Within scalar-relativistic LDA, a pair of neutral Ar and Sb atoms in vacuum (lowest-energy state found, with respect to the isolated atoms) (remark: not checked against measurements) is found to have a V(r = 3.25 Å) of 0.013 eV, a V(r = 3.5 Å) of -0.032 eV and a V(r = 3.75 Å) of -0.042 eV.